First-principles data

the tantalum tungsten nitride Ta35WN18 (space group Cm) was studied in r2SCAN, where its volume equals 13.2 Å³/atom.
The (2 1 0) surface plane of actinium bismuth oxide Ac3BiO (space group Pm-3m) was studied in r2SCAN+rVV10 (remark: perhaps lowered by a distortion), where its surface energy equals 0.68 J/m2.